Calculated properties

Si substituting for Sc at the Al3Sc(111)/Ti-terminated TiN(111) coincidence interface, most energetically favourable site, 1 impurity atom per 0.87 nm², cell matching 1:4, misorientation 0°, strain on TiN -3.4%/-3.4%; DFT (r2SCAN) (remark: an idealized interface, with no sites tried inside the TiN); shortest Si-Ti distance from the solute: 2.64 Å; shortest Si-Al distance from the solute: 2.85 Å; Si solute charge from Bader analysis: -1.51 e; V_Vor(Si solute): 16.0 Å3